Calculated properties

LDA (VWN) predicts that alpha-SnO (P4/nmm) (+0.8% uniaxial strain along [001]) (remark: doubtful: the gap is so narrow that the bands may be crossed or inverted) has a calculated E_g (direct) of 1.906 eV. In the lab, unstrained SnO (P4/nmm) shows a smallest direct gap of 2.27 eV.